| Crystal | Symmetry | System | Method | Remark | Result |
|---|---|---|---|---|---|
| trigonal NbZrHf2S8 | No. 164 | P_{S} center (site 1 of 4), substituted fraction x = 1/24 | r2SCAN+SOC | - | density of states N(E) averaged over approximately EF ± 0.4 eV 0.276 states/eV per atom |
| trigonal palladium ditelluride (PdTe2) | No. 164 | Ir_{Pd} center, dopant: Ir, 16.7% | HSEsol | - | density of states N(E) averaged over approximately EF ± 0.4 eV 0.310 states/eV per atom |
| rhombohedral Al2Cu3Ag2 | No. 160 | neutral Vac_{Ag} center (next to 9 Ag and 3 Cu), 28-atom supercell | r²SCAN | - | density of states N(E) averaged over approximately EF ± 0.4 eV 0.299 states/eV per atom |
| Hf3S2Te4 | P3m1 | - | rVV10 | doubtful | density of states N(E) averaged over approximately EF ± 0.4 eV 0.236 states/eV per atom |
| cubic Zn7V | No. 225 | - | r²SCAN | doubtful: a missing or small moment may come from starting with too little spin, or none | density of states N(E) averaged over approximately EF ± 0.4 eV 0.363 states/eV per atom |
| tetragonal AlCu2CaS4 | No. 121 | - | LDA | - | density of states N(E) averaged over approximately EF ± 0.4 eV 0.357 states/eV per atom |
| La4Ni5PtMn2Si8 | I-42m | - | PBEsol | - | density of states N(E) averaged over approximately EF ± 0.4 eV 0.567 states/eV per atom; DOS spin polarization near EF -2.50 %; maximum atom-resolved spin moment 2.395 Bohr magnetons; enthalpy of mixing ΔH_mix from the P-4m2 end members La2Ni3MnSi4 and La2Pt3MnSi4 -13.32 meV/atom |
| RuB | P-6m2 | Zn substituting for Ru, 5.56% Zn | PBEsol | - | density of states N(E) averaged over approximately EF ± 0.4 eV 0.315 states/eV per atom |
| monoclinic Ge2Si3C3 | No. 6 | In_{Ge} center (site 2 of 2), substituted fraction x = 1/8 | r²SCAN | - | density of states N(E) averaged over approximately EF ± 0.4 eV 0.113 states/eV per atom |
| triclinic Pt2Mg5 | No. 2 | neutral Vac_{Mg} center (next to 5 Mg and 3 Pt), 28-atom supercell | HSE03 | - | density of states N(E) averaged over approximately EF ± 0.4 eV 0.322 states/eV per atom |
| trigonal Mo2TaN3 | No. 162 | - | PBEsol | - | density of states N(E) averaged over approximately EF ± 0.4 eV 0.413 states/eV per atom |
| 1T-vanadium(IV) sulfide | - | Sn_{S} center, substituted fraction x = 1/18 | TM | - | density of states N(E) averaged over approximately EF ± 0.4 eV 0.605 states/eV per atom; DOS spin polarization near EF 31.73 %; net spin magnetisation per cell 10.49 Bohr magnetons; maximum atom-resolved spin moment 1.299 Bohr magnetons |